DFT-r2SCAN gives Pd₄AgZn₃ [Pmmm] a closest Pd–Zn contact distance of 2.57 Å and a closest Pd–Ag contact distance of 2.68 Å.
DFT-r2SCAN predicts that Ni₆Sn₂P [P-62m] has a DOS at EF with SOC of 0.24 per eV per atom.